rev-vdW-DF2 run on H2O adsorbed at Ru(10-15) with 1.2 nm⁻² of pre-adsorbed chd, 1.69 nm² cell, chd: 1,3-cyclohexadiene (remark: this method missed its lab check on clean surfaces; the clean surface's cell may differ in width) finished: adsorption energy relative to that on the clean surface (positive = destabilized) = 0.18 eV
LAK on r²SCAN geometries run on am-Ga2O3, Ga atom (bonded to 6 O at 1.95 to 2.09 Å), defect-free, quenched sample 8 (remark: such values missed their lab check; a learned potential made the glass) finished: ⁷¹Ga C_Q = -7.3 MHz
r²SCAN-D4/SMD//B3LYP-D4 run on the aqueous cleavage of the Ge-Ge bond of GeH2(GeH3)-GeH3 (a cluster model of germanium) by water, 6 further explicit waters, in pure water, direct path with no adduct (remark: this method missed its lab check; the change with temperature is unreliable; rough, as its top isn't a saddle; ωB97M-V's barriers for Ge and SiGe are far above those from measured etch rates) finished: log10 of the per-bond transition state theory rate in s⁻¹ at 80 °C in pure H2O = -12.0, log10 of the per-bond transition state theory rate in s⁻¹ at 160 °C in pure H2O = -9.0
G0W0@ωB97X-D3(BJ)//ωB97X-D3(BJ) run on gaseous Co(CO)(NO)(PMe3), name: carbonyl(nitrosyl)(trimethylphosphine)cobalt (remark: not checked against measurements; spin-contaminated) finished: electron binding energy of occupied level 31, numbered downward from the highest with degenerate levels taken together = 18.4 eV, electron binding energy of occupied level 32, numbered downward from the highest with degenerate levels taken together = 18.5 eV, electron binding energy of occupied level 33, numbered downward from the highest with degenerate levels taken together = 18.6 eV, electron binding energy of occupied level 34, numbered downward from the highest with degenerate levels taken together = 19.6 eV, electron binding energy of occupied level 35, numbered downward from the highest with degenerate levels taken together = 21.3 eV, electron binding energy of occupied level 36, numbered downward from the highest with degenerate levels taken together = 23.1 eV
r²SCAN molecular dynamics run on F-modified Ge(100) (1.6 F atoms/nm² added to the clean p(2×2) buckled-dimer surface), recoil ejection of F from the surface, kick along the outward normal to the F atom, which has 1 F-Ge bond to the surface and is outermost, 1.28 nm² cell at 0 K, one trajectory after a recoil of 5.173 eV finished: ΔE_pot at 7.8 fs = 1.32 eV, ΔE_pot at 17.3 fs = 2.68 eV, ΔE_pot at 27.1 fs = 3.39 eV, ΔE_pot at 41.23 fs = 3.87 eV, ΔE_pot at 57.56 fs = 4.15 eV
TASK run on substitutional W on an In site near the amorphous HfO2/amorphous In3GaZn2O8 interface, 0.7 Å into the amorphous In3GaZn2O8 from interface 2, at a site bonded to 6 O (remark: one site in one model; a metastable level in HSE06; the glass itself may hold the carrier; not converged with the cell's size) finished: (+2/+1) charge transition level above the VBM of amorphous In3GaZn2O8 = 1.75 eV
harmonic transition-state theory on RPBE//rev-vdW-DF2 run on the reaction SiH2I2* → SiHI2* + H* on Si-terminated NiSi2(111) precovered with 7.8 CO per nm², 1.15 nm² cell (remark: the surface itself rearranges; the layer rearranges into a lower form than its reference; the layer has a lower arrangement that the search missed; counts from the reactant's rearranged layer; the top may be too high, as its layer is in a higher form than the reactant's; the layer is metastable; the reactant is unbound in this method, so this means little) finished: base-10 logarithm of the forward reaction rate constant in s⁻¹ at 200 °C = 1.5, base-10 logarithm of the forward reaction rate constant in s⁻¹ at 300 °C = 3.4, base-10 logarithm of the forward reaction rate constant in s⁻¹ at 400 °C = 4.7
HSE06 on r²SCAN geometries run on amorphous In-Zn oxide (In:Zn = 5:1), In atom (bonded to 6 O; 3.55 Å from the defect) at an O vacancy holding one H (charge +1; as H on metal; the missing O was bonded to 3 In; nearest metals In at 2.0 Å, In at 2.0 Å, In at 2.2 Å, Zn at 3.3 Å and In at 3.6 Å) (remark: such values missed their lab check, which had only other elements; a learned potential made the glass) finished: ¹¹⁵In quadrupole coupling C_Q (eQV_zz/h) = -296 MHz
r²SCAN+rVV10 run on bare Al(111), band of the Al-O stretch of O bonded to Al and Mo (mixed with the Mo-O stretch of O bonded to Al and Mo; the lower in wavenumber of 2 such; one mode per cell) at the reacting site after the step MoO2Cl2 → MoO2Cl* + Cl*, 1.1 nm² cell (remark: such values missed their lab check in r2SCAN+rVV10; the product may have lower forms) finished: ν̃_harm = 572 cm⁻¹
HSE06-D3(BJ)//r²SCAN+rVV10 run on Si(110):H (1 H per top Si), etch step (*Si)(*SiH)2SiH → the surface without it + SiH2(g) (SiH2 leaving, with its neighbour's H), 1.25 nm² cell (remark: r2SCAN+rVV10 missed its lab check on barriers; a spin crossing wasn't calculated; a structure isn't fully relaxed; for the first to leave a perfect terrace; the products lie above the transition state; the saddle covers only part of the step) finished: reaction barrier height = 3.01 eV
RPBE//rev-vdW-DF2 run on Al(CH3O)(CH3)/D0_23-ZrAl3(110) (Al-terminated) (remark: the same calculation in rev-vdW-DF2 missed its lab check) finished: E_form using solid Al and CH4, H2O and H2 gases as references = 0.23 eV
DD-PBE0 on HSE06 geometries run on monoclinic HfO2 (space group P21/c), Sr on Hf's site next to Zr on Hf's site, charge -1, spin 1/2, about C1 symmetry, nucleus: Sr with 7 O at 2.28 to 2.48 Å, part of the defect, 2.37 Å from the atom with the most spin (remark: the isotropic part lacks core polarization) finished: isotropic ⁸⁷Sr hyperfine coupling constant = -17.1 MHz, dipolar hyperfine coupling constant T of ⁸⁷Sr (A∥ = a_iso + 2T) = -5.62 MHz
PBE0-D3(BJ)/SMD//B3LYP-D4 with no outer waters run on aqueous conversion of [Cu(C3H4N2)2(OH)(H2O)2]⁺ (square pyramidal, doublet, ligand bound by 2 ring N, protonated at ring N ×2) to [Cu(C3H3N2)(C3H4N2)(H2O)3]⁺ (square pyramidal, doublet, ligand bound by 2 ring N, protonated at ring N), balanced by liquid water; ligand, in any protonation state: pyrazole (remark: not checked against measurements) finished: standard ΔG at 25 °C = 5.4 kJ/mol
HSE06 hybrid DFT run on H at an interstitial site near the interface between (001)-oriented bixbyite In2O3 and an amorphous Al2O3 overlayer, 2.3 Å into the bixbyite In2O3 from interface 1, bonded to 1 O at charge +1, bonded to 2 In at charge -1 (remark: one site in one model; shallow levels aren't counted) finished: lowest-energy charge state throughout the gap of In2O3 (bixbyite) = 1 e
RPBE on r²SCAN geometries run on trigonal tantalum nitride Ta2N (space group P-31m), iron-for-tantalum substitution, rich limits set by the pure elements or spontaneous vacancies, ignoring other compounds (remark: not checked against measurements) finished: heat of solution of bulk iron at the Ta-rich limit = 1.85 eV, heat of solution of bulk iron at the N-rich limit = 0.67 eV
r2SCAN meta-GGA run on diffusion of the pair of substitutional Nb and a vacancy on Ni sites along the Σ3 (112)[1-10] symmetric tilt grain boundary in CsCl-type NiAl (remark: not checked against measurements; a path might leave an antisite behind; a lower path may exist) finished: [11-1] migration barrier = 3.12 eV